Computed values

rVV10 run on SrCaPb2Ti4O12 in #139 (remark: doubtful: it includes the strain energy of another functional's geometry) finished: excess enthalpy over a mechanical mixture of P4/mmm SrPbTi2O6 and P4/mmm CaPbTi2O6 = 0.911 meV atom⁻¹